{"formula": "tripotassium phosphide", "sg": "P63/mmc", "xc": "PET-OMat-S (machine-learned potential)", "enthalpy of formation [eV/atom]": -0.23}
{"formula": "MoWS2Se2", "sg": "Cm", "case": "nanosheet, 1 ML", "xc": "PBE+D3(BJ)", "enthalpy of formation [eV/atom]": -0.70}
{"formula": "GeSn3Si2N8", "sg": "Pm", "xc": "PET-OMAD-S (machine-learned potential)", "shear modulus (VRH average) [GPa]": 48.32, "aggregate Young's modulus Y (VRH) [GPa]": 130.6, "highest Γ-point phonon frequency of the simulation cell [cm⁻¹]": 941.6, "Hill-averaged Poisson ratio": 0.351, "empirical Vickers hardness estimate [GPa]": 7.297, "speed of sound (longitudinal, polycrystalline) [km s⁻¹]": 6.389}
{"formula": "BiNbLi2O6", "sg": "R-3", "case": "(11-20) facet, 5.2 Å slab", "xc": "DFT-PBEsol", "⟨d_NN⟩ [Å]": 1.940, "geometric slab thickness excluding atomic radii [Å]": 4.721, "shortest nearest-neighbor distance [Å]": 1.762}
{"formula": "Pb2Si3Ge", "sg": "P-6m2", "xc": "DFT-PBE", "density ρ [g/cm³]": 5.721, "⟨d_NN⟩ [Å]": 2.519, "cell parameter a [Å]": 4.249, "c-axis length [Å]": 21.21, "mean interatomic distance between germanium and its 4 nearest neighbouring atoms [Å]": 2.529, "mean interatomic distance between silicon and its 4 nearest neighbouring atoms [Å]": 2.594}
{"formula": "InGdN2", "sg": "R-3m", "case": "(11-20) facet, 7.0 Å slab", "xc": "HSE06+D3(BJ)", "maximum local spin moment [Bohr magnetons]": 6.875}
{"formula": "Ge3Si", "sg": "P3m1", "xc": "DFT-PBE", "cell parameter a [Å]": 4.008, "c-axis length [Å]": 19.81}
{"formula": "NbTiB4", "sg": "P-3m1", "case": "neutral Nb vacancy defect (v_Nb), 54-atom cell, chemical potentials of the pure elements", "xc": "DFT-PBEsol", "ΔE_f [eV]": 2.82}
{"formula": "Mo2S2SeTe", "sg": "Pm", "case": "sheet, 2 layers", "xc": "DFT-PBE", "remark": "doubtful", "valence band maximum below the vacuum level [eV]": 4.29}
{"formula": "Zr2Si2SeS", "sg": "P4mm", "xc": "DFT-PBE", "calculated E_gap [eV]": 0.00}
{"formula": "WZrC2", "sg": "P-6m2", "case": "(11-20) facet, 4.6 Å slab", "xc": "DFT-PBEsol", "⟨d_NN⟩ [Å]": 2.075, "geometric slab thickness excluding atomic radii [Å]": 3.176, "shortest nearest-neighbor distance [Å]": 1.977}
{"formula": "In4Te2SeS", "sg": "P3m1", "case": "Bi atom occupying a Te lattice site (Bi_Te) (site 1 of 2), 1 in every 8, with -1% equibiaxial strain parallel to (0001) in the ordered crystal's frame", "xc": "PBE+D3(BJ)", "remark": "doubtful: the moment doesn't fit the electron count, so bands are partly filled on this k-mesh", "M_tot per cell [Bohr magnetons]": 0.556, "maximum local spin moment [Bohr magnetons]": 0.152}
{"formula": "ZnCd6S7", "sg": "P1", "case": "neutral Cd vacancy defect (v_Cd) (site 4 of 6), 28-atom cell, chemical potentials of the pure elements", "xc": "DFT-PBE", "remark": "doubtful: it includes the strain energy of another functional's geometry", "ΔE_f [eV]": 3.67}
{"formula": "2H-tungsten(IV) telluride", "xc": "PET-MAD-S 1.6 (machine-learned potential)", "remark": "doubtful: it includes the strain energy of another functional's geometry", "enthalpy of formation [eV/atom]": -0.07, "experimental value": "WTe2 (Pmn21): formation enthalpy -38 kJ/mol, or -0.131 eV/atom (single crystal, 298.15 K, fluorine combustion calorimetry)"}
{"formula": "HfZrBa2O6", "sg": "P4/mmm", "case": "neutral Ba vacancy defect (v_Ba), 30-atom cell, chemical potentials of the pure elements", "xc": "DFT-PBEsol", "ΔE_f [eV]": 8.82}
{"formula": "Ga7P4As2Sb", "sg": "P1", "case": "neutral Ga vacancy (next to 1 As, 1 P and 2 Sb), 28-atom cell, from the pure elements", "xc": "PBEsol+D3(BJ)", "remark": "doubtful: it includes the strain energy of another functional's geometry", "ΔE_f [eV]": 2.35}
{"formula": "Cu", "sg": "Fm-3m", "case": "(110) surface, 7.5 Å film", "xc": "DFT (LDA)", "work function φ [eV]": 4.85, "experimental value": "work function 4.7 eV (fcc, (110) face)"}
{"formula": "Sc2ZnO4", "sg": "R3m", "xc": "MACE-MPA-0 (machine-learned potential)", "bulk modulus B_0 [GPa]": 151}
{"formula": "gallium monoselenide", "case": "neutral Ga on the Se site (Ga_Se) in a sheet, periodic cell with 36 atoms", "xc": "HSEsol", "remark": "doubtful", "M_tot per cell [Bohr magnetons]": 1}
{"formula": "SnSi3S8", "sg": "C2", "xc": "DFT-PBEsol", "m_e* [mₑ]": 0.56}
{"formula": "Al2Ni", "case": "(001)-oriented slab, thickness ≈ 12 Å, indexed as {001} in the underlying tetragonal cell", "xc": "DFT-PBEsol", "N(E) within ~0.2 eV of E_F [states/eV per atom]": 0.492}
{"formula": "Mo2Ti2CN", "sg": "Imm2", "xc": "PET-OMat-S (machine-learned potential)", "enthalpy of formation [eV/atom]": -0.63}
{"formula": "Pt3LaSi", "sg": "Pm", "case": "neutral La vacancy defect (v_La), periodic cell with 30 atoms", "xc": "DFT-r2SCAN", "average nearest-neighbor outward relaxation at the defect site [Å]": -0.031, "maximum host-atom displacement [Å]": 0.136}
{"formula": "Ca2SrF6", "sg": "I4/mmm", "xc": "PET-MAD-S 1.6 (machine-learned potential)", "shear modulus (VRH average) [GPa]": 40.58, "aggregate Young's modulus Y (VRH) [GPa]": 104.4, "elastic stiffness c11 [GPa]": 131.1, "elastic stiffness c12 [GPa]": 62.61, "elastic stiffness c13 [GPa]": 47.37, "elastic stiffness c33 [GPa]": 155.3}